Calculated properties

PtC₄N₂H₁₆Cl₆ [Immm] by r2SCAN+rVV10 → mean atomic volume 13.2 Å^3/atom
BiSb₂Te₃ [P3̄m1] by r2SCAN+rVV10 → density of electronic states at ε_F 0.021 per eV per atom